Calculated properties

Within r2SCAN, KSbP2O8 (space group R-3, no. 148) is found to have a bulk modulus of 29 GPa.
Within r2SCAN, Zn4ZrCa3 (space group P4/mmm, no. 123) is found to have an absorptive part of the interband relative permittivity at 3 eV of 9.5 and an absorptive part of the interband relative permittivity at 5 eV of 4.8.
GaCo5Sc12 (space group Immm, no. 71) was studied in r2SCAN, where its ΔEf equals -0.24 eV/atom.
PtFe5 (space group Cmmm, no. 65) was studied in r2SCAN, where its mean Bader effective charge QB of Fe equals 0.25 e and its mean Bader effective charge QB of Pt equals -1.27 e.